Simulation summary

α-cristobalite SiO2(101) with 4.9 single silanols per nm², band of the Si-O stretch of OH bonded to Si (mixed with the motion of the slab's own bonds; bend of OH bonded to Si; 6 modes per cell) at the reacting site after the step O-SiMe3* + WF6 → O-WF5* + SiMe3F (earlier: SiMe3(NMe2) binds at O-H and loses NMe2 as HNMe2), 1.6 nm² cell / r²SCAN+rVV10 (remark: not checked against measurements; the product may have lower forms) / out-of-plane IR intensity per cell 90 km/mol